Simulation summary

Experiment gives unstrained Mn3Pt (Cu3Au type, Pm-3m) an ordered moment of 3 μB (for Mn, 77 K, atomically ordered). When L12 Mn3Pt (space group Pm-3m) (+1.2% uniaxial strain along [110]) is calculated with HSE06 hybrid DFT, the DOS within ~0.2 eV of EF is 0.411 states/eV per atom, the spin polarization near EF is -33.67 %, the maximum site-projected spin moment is 4.365 Bohr magnetons, the energy relative to the unstrained structure is 0.395 meV atom⁻¹ and the σ_uniaxial (tensile > 0) is 0.729 GPa. When Cd3Sn3Bi2AsSb3 (space group Cm) is calculated with HSE06 hybrid DFT, the DOS within ~0.4 eV of EF is 0.144 states/eV per atom and the mixing energy relative to CdSnAsSb and CdSnBiSb in the R3m structure is -2.357 meV atom⁻¹. We ran GGA-PBEsol on BaSr3CaO5 (space group Cm) and found that its vt (polycrystal) is 3.256 km s⁻¹ and its ΘD (elastic) is 419.2 K. When NaGeCl3 (space group R3c) (+1.5% biaxial strain in the (0001) plane) is calculated with GAM, the ε(0) is 5.7. We ran HSE12s on Ga4BP4Sb (space group R3m) and found that its DOS within ~0.2 eV of EF is 0.042 states/eV per atom. We ran PET-OMAD-S (machine-learned potential) on InAlPSb (space group P-4m2) and found that its polycrystalline shear modulus in the Voigt-Reuss-Hill approximation is 26.99 GPa, its Young's modulus (Voigt–Reuss–Hill average) is 70.02 GPa, its single-crystal elastic constant C11 is 101.6 GPa, its single-crystal elastic constant C12 is 25.44 GPa, its single-crystal elastic constant C13 is 44.92 GPa and its single-crystal elastic constant C33 is 83.47 GPa. When HgMg3Se3Te (space group P3m1) (+2.4% biaxial strain in the (11-20) plane) is calculated with SOGGA, the energy relative to the unstrained structure is 5.792 meV atom⁻¹ and the average in-plane normal stress (+ tensile, − compressive) is 1.432 GPa. We ran MACE-MPA-0 (machine-learned potential) on BaSr2ZrAl2O9 (space group P-3m1) and found that its polycrystalline shear modulus in the Voigt-Reuss-Hill approximation is 67.10 GPa, its Young's modulus (Voigt–Reuss–Hill average) is 174.4 GPa, its single-crystal elastic constant C11 is 231.6 GPa, its single-crystal elastic constant C12 is 100.2 GPa, its single-crystal elastic constant C13 is 101.9 GPa and its single-crystal elastic constant C33 is 237.1 GPa. When CsRbIn2I6 (space group Cm) is calculated with PET-OMAD-S+D3(BJ) (machine-learned potential), the minimum optical phonon frequency ω_min at the Γ point (imaginary modes negative) is 20.30 cm⁻¹. When In2AlGaAs2Sb2 (space group Pm) ((001) biaxial strain, ε = +3%) is calculated with GGA-PBEsol, the calculated Eg is 0.00 eV. We ran r2SCAN+D3(BJ) on InGa2S2Se (space group Cm) and found that its average distance from S to its 3 nearest neighbors is 2.411 angstrom. We ran optB88-vdW on VSi3C4 (space group Cm) and found that its magnetic moment per atom is 0.12 μB/atom. When La4NiPt3Si4 (space group C2) is calculated with r2SCAN meta-GGA, the cell length a is 6.015 angstrom, the b is 14.45 angstrom, the lattice parameter c is 6.016 angstrom, the mass density is 8.335 g/cm3, the mean NN distance is 2.640 angstrom and the ∠(a, c) of the conventional cell is 90.81 degrees. When In3AlN4 (space group Pm) is calculated with HSE06 hybrid DFT, the calculated lowest direct band-gap energy E_dir is 1.437 eV. When Cs2AuCdI (space group P4/nmm) (at p = 8 GPa) is calculated with rMS-RPBEl, the DOS within ~0.2 eV of EF is 0.176 states/eV per atom. When GeSi10C (space group P3m1) ((0001) biaxial strain, ε = -2%) is calculated with r2SCAN meta-GGA, the minimum optical phonon frequency ω_min at the Γ point (imaginary modes negative) is 69.51 cm⁻¹. We ran DFT-LDA on Na4AuBr2Cl (space group P2/m) and found that its enthalpy of formation is -1.50 eV atom⁻¹. When Cs2SrMg2S4 (space group C2/m) ((001) biaxial strain, ε = +0.8%) is calculated with TASK, the calculated lowest direct band-gap energy E_dir is 4.927 eV. When La2Sc (space group Cmcm) is calculated with HSE06 hybrid DFT, the calculated Eg is 0.00 eV. When β-tin germanium (space group I41/amd) is calculated with DFT-LDA, the DOS within ~0.4 eV of EF is 0.419 states/eV per atom and the highest phonon frequency at q = 0 for the cell used in the calculation is 210.0 cm⁻¹. When YSc2Al6 (space group P6/mmm) is calculated with MS-B86bl, the DOS within ~0.2 eV of EF is 0.394 states/eV per atom. We ran WC on L21 MnFe2Ga (space group Fm-3m) (remark: not the ground state; doubtful: the result may owe much to the strain of another method's geometry) and found that its maximum site-projected spin moment is 1.912 Bohr magnetons. We ran HSE06 hybrid DFT on cubic potassium zinc fluoride (at p = 5 GPa) and found that its calculated Eg is 6.47 eV. We ran r2SCAN meta-GGA on BeZn3Se2Te2 (space group Pmm2) (at p = 3 GPa) and found that its minimum optical phonon frequency ω_min at the Γ point (imaginary modes negative) is 48.30 cm⁻¹, its average high-frequency dielectric constant is 6.954 and its n∞ (orientational average) is 2.637.